DFT results

Ir(111) slab with a p(2×2) array of O adatoms in threefold fcc positions (¼ monolayer), surface Ir atom (bonded to 9 Ir, and to O of the adsorbate; 1.2 Å below the adsorbate-free surface's top heavy atom) beside reacted H2O2 (split into 2 × OH (on Ir)), coverage 0.98 per nm²
functional: PBEsol ΔSCF on r2SCAN+rVV10 geometries
remark: other products may be lower
Ir 4f7/2 core-level binding energy (CLBE, Fermi-level reference, aligned to one measured peak): 60.68 eV
binding energy offset of the iridium 4f7/2 photoemission peak from the substrate's own peak: -0.13 eV